formula & symmetry & case & theory & remark & result \\
\hline
gallium-doped wurtzite Al$_{0.83}$Sc$_{0.17}$N (50% of cation sites) & - & stress-free, one quasi-random Ga24Al16Sc8N48 cell & HSE06 & not checked against measurements & lattice constant a 3.215 angstrom; lattice constant c 5.131 angstrom \\
wurtzite zinc oxide & - & Hf dopant on a Zn site, charge +2, no free-carrier scattering, 1e20 defects/cm³, averaged over directions & r2SCAN + T-matrix and Boltzmann transport & this method missed its lab check on dopants that give free carriers; the defect's scattering is probably a little low; the change in the bonds probably reaches beyond the atoms calculated & κ$_{lat}$ at 300 K with the defect modeled as a pure force-constant perturbation 30.6 W m-1 K-1 \\
gas-phase DEA channel SnH$_{2}$(thf) + e⁻ → SnH(thf)⁻ (weakly bound fragment complex) + H & - & thf: tetrahydrofuran & ωB97M-V//ωB97X-D3(BJ) & not checked against measurements & thermodynamic threshold (T = 0 K) 1.94 eV \\
transfer of CH$_{3}$CH(CH$_{2}$)CH$_{3}$ from adsorbed Al(CH$_{3}$CH(CH$_{2}$)CH$_{3}$)Br to the Al-terminated Al$_{3}$Ta(110) surface leaving adsorbed AlBr & - & - & harmonic transition-state theory on r2SCAN+rVV10//rev-vdW-DF2 & the same calculation in rev-vdW-DF2 missed its lab check on barriers; the surface itself rearranges & log10 of the backward rate constant in site⁻¹ s⁻¹ at 300 °C and unit coverages 9.8 \\
platinum(II,IV) oxide & #223 & - & rev-vdW-DF2 & open d shells are described poorly without a U & mean atomic volume 12.7 Å^3/atom \\
the reaction Al(acac)Cl2* → AlCl2* + acac* on Al-terminated θ-CuAl2(001) & - & acac: acetylacetonate & optB88-vdW//rev-vdW-DF2 & the same calculation in rev-vdW-DF2 missed its lab check; DFT didn't follow the whole path & saddle-point energy with respect to the gaseous reactant -1.16 eV \\
monoclinic ZrO2 & P21/c & F on O's site, threefold O site, charge +1, no free-carrier scattering, 1e20 defects/cm³ & PBEsol (partly with r2SCAN force constants) + T-matrix and Boltzmann transport & the same calculation in r2SCAN missed its lab check on dopants that give free carriers; the host's anharmonic force constants fit less well than usual & mode-averaged phonon scattering rate at 1.5 THz due solely to defect-induced mass disorder 0.00070 ns⁻¹; mode-averaged phonon scattering rate at 2 THz due solely to defect-induced mass disorder 0.0025 ns⁻¹; mode-averaged phonon scattering rate at 3 THz due solely to defect-induced mass disorder 0.022 ns⁻¹; mode-averaged phonon scattering rate at 4 THz due solely to defect-induced mass disorder 0.36 ns⁻¹; mode-averaged phonon scattering rate at 6 THz due solely to defect-induced mass disorder 2.0 ns⁻¹; mode-averaged phonon scattering rate at 8 THz due solely to defect-induced mass disorder 2.8 ns⁻¹ \\
the reaction Ir(cyclo[CCH2CH2CHCHCH2CH2CH])(MeCp)* → Ir(MeCp)* + cyclo[CCH2CH2CHCHCH2CH2CH]* on Ir(111) precovered with 5.0 O per nm² & - & 1.61 nm² cell & rev-vdW-DF2 & this method missed its lab check on clean surfaces' barriers; only an estimate, as no saddle converged; the clean surface's cell may differ in width; the clean surface's value is doubtful & coverage-induced shift of the transition-state energy from its clean-surface value, both relative to the gas phase 0.95 eV \\
SiGe cluster model GeF$_{3}$-SiH$_{3}$ in the intermediate state of its Ge–Si bond-breaking reaction with HF in water & - & 3 further explicit waters, etchant at 1 mol/L, associative path; at this point: adduct & ωB97M-V/SMD//B3LYP-D4 & - & bond order (Wiberg) of the Ge–Si linkage to the departing fragment 0.91; IAO charge on the central Ge atom 1.47 e; charge of the departing Si atom in the intrinsic atomic orbital basis 0.45 e \\
HfCp(NMe2)3 adsorbed on bare bixbyite Y2O3(111) & - & coverage 0.52 per nm², intact & r2SCAN+rVV10 & - & E$_{def}$(surface) 0.99 eV; E$_{def}$(adsorbate) 2.93 eV; interaction energy of the deformed adsorbate and surface -6.79 eV; non-local dispersion part of the adsorption energy -1.02 eV \\
SiH$_{2}$Br adsorbed on the Si-terminated (10$\bar{1}$1) surface of hexagonal MoSi$_{2}$ & - & - & rev-vdW-DF2 & this method missed its lab check; some starts fell apart, so it may be short-lived & formation energy taking SiH$_{4}$(g), HBr(g) and H$_{2}$(g) as reference states -1.54 eV \\
amorphous In-Ga oxide (In:Ga = 3:1) & - & In atom (bonded to 5 O; 2.65 Å from the defect) at interstitial H (charge -1; as a hydroxyl; nearest metals In at 2.6 Å, In at 2.6 Å, In at 3.2 Å, Ga at 3.2 Å and In at 3.3 Å) & LAK on r2SCAN geometries & such values missed their lab check, which had only other elements; a learned potential made the glass; it may ionize in a larger cell; metals trap two of the electrons, and in HSE06 such forms are almost never as stable as charge +1 & ¹¹⁵In C_Q 170 MHz \\
gas-phase proton-transfer reaction TiF$_{4}$ + HI → TiF$_{3}$I + HF & - & - & ωB97M-V//ωB97X-D3(BJ) & this method missed its lab check on transition metals' reaction enthalpies & ΔH$_{rxn}$ at 298 K 48.4 kJ/mol; Gibbs free energy of reaction at 100 °C and 1 bar 45.0 kJ/mol; Gibbs free energy of reaction at 200 °C and 1 bar 44.2 kJ/mol; Gibbs free energy of reaction at 300 °C and 1 bar 43.4 kJ/mol; Gibbs free energy of reaction at 400 °C and 1 bar 42.5 kJ/mol \\
slab of Ge(110) whose top-layer atoms are each capped with one H & - & etch step (*Ge)(*GeH)GeF2 + HF(g) + H2O(g) → (*Ge)GeF3 + *GeH2 + H2O(g) (HF breaking the Ge-Ge chain bond, with H2O as the proton's relay; once the site has reacted with 1 HF), 1.36 nm² cell & transition-state theory on r2SCAN+rVV10 & this method missed its lab check on barriers & common logarithm of the rate coefficient in s⁻¹ for crossing the barrier from the adsorbed state at 25 °C -13.4; common logarithm of the rate coefficient in s⁻¹ for crossing the barrier from the adsorbed state at 250 °C -2.9; common logarithm of the rate coefficient in s⁻¹ for crossing the barrier from the adsorbed state at 600 °C 2.7 \\
reaction of HF with Si(NH$_{2}$)$_{2}$(OSiH$_{3}$)(NHSiH$_{3}$) in water to give SiH$_{3}$(NH$_{2}$) and SiF(NH$_{2}$)$_{2}$(OSiH$_{3}$) & - & undissociated molecules at 1 mol/L in pure water, no explicit solvent & DLPNO-CCSD(T)/CBS//B3LYP-D4 plus ωB97M-V/SMD solvation & checked against only a few measurements; the continuum hydrates HF too weakly & Gibbs free energy change for the reaction at 25 °C -79.5 kJ/mol \\
V_O with added S near the a-Al$_{2}$O$_{3}$/a-InGaZnO$_{4}$ interface & - & 5.1 Å into the amorphous Al2O3 from interface 1 & HSE06 & one site in one model; not checked against measurements & sulfur binding energy (positive when bound, relative to the free atom) for a charge-conserving reaction at q = +1 3.00 eV; sulfur binding energy (positive when bound, relative to the free atom) for a charge-conserving reaction at q = 0 5.04 eV \\
monoclinic ZrO$_{2}$ of space group P21/c doped with Gd at a 3.12% cation-site fraction and F at a 1.56% anion-site fraction & - & stress-free, one quasi-random Zr31GdO63F cell & PBEsol & not checked against measurements; 4f levels left out & calculated bandgap (counting any defect levels) 3.63 eV \\
Zn at the Σ3 (111)[1-10] symmetric tilt grain boundary in fcc Cu & - & one solute atom per 0.66 nm² & r2SCAN & only its sign was checked against measurements & Rice-Wang change in work of separation per solute atom, solute at its most stable site on either fracture surface (negative if embrittling) -0.25 eV; change in ideal work of separation per area, solute in its most stable free-surface site on either side -0.06 J m-2 \\
bilayer of α-In2Se3 (fourfold side down) midway between AbBcA BcCaB and AbBcA CaAbC stacking & - & sites lettered from the bottom, anions in capitals & HSE06-D3(BJ) on r2SCAN+rVV10 geometries & not checked against measurements; a layer's own planes slip at some shifts, so it may keep its form only by symmetry & potential step ΔV (upper minus lower vacuum) -2771.4 mV \\
non-crystalline In–Ga–Zn oxide with [In]:[Ga]:[Zn] = 1:3:2 & - & interstitial H (charge 0; as H on metal; nearest metals Zn at 1.8 Å, Ga at 2.4 Å, Ga at 2.6 Å, Ga at 3.1 Å and Ga at 3.3 Å) & r2SCAN & not checked against measurements; a learned potential made the glass; this form is never the stable one in HSE06 & standard deviation of the complete electron paramagnetic resonance line shape from hyperfine coupling to indium, gallium and hydrogen nuclei 19.5 mT; root-mean-square width of the entire electron spin resonance spectrum arising from indium, gallium and hydrogen hyperfine interactions (neglecting the nucleus that broadens it most) 2.3 mT; spin delocalization (participation ratio, fraction of the ~170-atom cell) 0.028 \\
non-crystalline In–Ga–Zn oxide with [In]:[Ga]:[Zn] = 1:2:1 & - & In atom (bonded to 5 O; 3.27 Å from the defect) at an O vacancy holding two H (charge +2; as one H on metal and a hydroxyl; the missing O was bonded to 1 In, 2 Ga and 1 Zn; nearest metals Zn at 1.8 Å, In at 2.0 Å, Ga at 2.4 Å, Ga at 2.8 Å and Ga at 3.2 Å) & r2SCAN & not checked against measurements; a learned potential made the glass; includes a lasting rearrangement of the glass; without the cell's charged background, about 0.2 eV higher per unit of positive charge; with the core hole its sign may differ & initial-state indium 1s core-electron binding energy minus its mean value in the film without defects 0.05 eV; ΔE$_{B}$(In 1s, initial state) with respect to the same site in the defect-free cell 0.05 eV \\
gaseous Fe(CO)4(SMe2) & - & name: tetracarbonyl(dimethyl sulfide)iron & binary-encounter-Bethe (BEB) theory on Hartree-Fock orbitals with an ωB97M-V threshold & not checked against measurements; its ionization threshold is unsure; Hartree-Fock's electronic state may differ from DFT's & electron-impact TICS at 50 eV 18.5 Å²; electron-impact TICS at 70 eV 20.8 Å²; electron-impact TICS at 100 eV 21.4 Å²; electron-impact TICS at 200 eV 18.4 Å²; electron-impact TICS at 500 eV 11.6 Å²; electron-impact TICS at 1000 eV 7.23 Å² \\
m-HfO$_{2}$ (space group P21/c) with uncompensated oxygen vacancies at 3.12% of oxygen sites & - & stress-free, Hf32O62 cell & r2SCAN+rVV10 & not checked against measurements & E − E_Pca2_1 -35.2 meV per formula unit \\
the gas-phase dissociative electron attachment e⁻ + Mn(OH)(CO)3 → Mn(CO)3 + OH⁻ & - & - & PBE0-D3(BJ)//ωB97X-D3(BJ) & not checked against measurements; the double hybrid and the other functionals disagree & thermodynamic threshold (T = 0 K) 2.32 eV \\
dissociation of CH$_{2}$C(C)CH$_{2}$* into CH$_{2}$CC* and CH$_{2}$* on Mo/N-terminated β-Mo$_{2}$N(001) & - & - & rev-vdW-DF2 & the program warned about an electronic state & C–C separation in the transition state of the bond undergoing scission 2.20 angstrom; abs(ν$_{imag}$) at the TS, rigid slab 333 cm-1; q$_{ads}$(TS), net Bader charge -1.55 e; ΔE$_{ZPE}$‡ for the forward reaction -0.11 eV \\
monolayer GaSe-type AlS on a polar monolayer of CuInP2S6 & - & √3×√3 on 1×1 cells, rotated by 30°, the polar layer strained to fit, the polar layer's dipole towards GaSe-type AlS, which lies on its side with the Cu & rev-vdW-DF2 & not checked against measurements & vacuum-aligned VBM (upper-side vacuum) -6.034 eV; CBM energy referenced to the top-surface vacuum level -4.429 eV \\
HCl adsorbed on a free monolayer of h-BN & - & coverage 0.74 per nm², intact & rev-vdW-DF2//r2SCAN+rVV10 & not checked against measurements & adsorption energy (negative if bound) -0.18 eV \\
GaN (space group P63mc) with 1.39% Ge occupancy of the Ga sites (6.1×10²⁰ Ge atoms per cm³) & - & periodic array of neutral dopants, at the undoped r2SCAN lattice, no spin-orbit coupling & LAK on r2SCAN geometries & not checked against measurements & rigid-band Fermi level above the CBM of the pristine host at the same electron density 0.929 eV; rigid-band DOS at E$_{F}$ of the host at the same n-type carrier concentration 1.3e+21 per eV per cm³ \\
Cl-terminated Si(001)-(2×1) & - & reaction Si2H6(g) + Cl* → SiH3* + SiH3Cl(g) (exchange with a surface group; the two bonds swap partners) at a surface Ge atom next to Ge, 2.36 nm² cell & rev-vdW-DF2//r2SCAN+rVV10 & not checked against measurements; includes a rearrangement after desorption & energy required to desorb the gaseous product -0.18 eV \\
the gas-phase reaction AlH2(SiMe3) → AlH + SiHMe3 & - & - & ωB97M(2)//PBE0-D3(BJ) & not checked against measurements & enthalpy of reaction at 298 K 87.0 kJ/mol \\
InGaZnO$_{4}$ (amorphous) & - & O atom (bonded to 3 In and 1 Zn at 2.07 to 2.17 Å), defect-free, quenched sample 7 & r2SCAN & such values missed their lab check; a learned potential made the glass & ¹⁷O QCC (C_Q) -1.94 MHz; η$_{Q}$ 0.68 \\
polar orthorhombic (Pca21) Hf$_{0.5}$Zr$_{0.5}$O$_{2}$ with Y on 6.25% of the cation sites and compensating vacancies on 1.56% of the O sites & - & (111) film at 0% biaxial strain, one quasi-random Hf15Zr15Y2O63 cell, single domain, axis 1 the long one and 3 along the polarization as counted from fluorite & r2SCAN+rVV10 & not checked against measurements & d33,f (clamped film, out-of-plane) -1.98 pm/V \\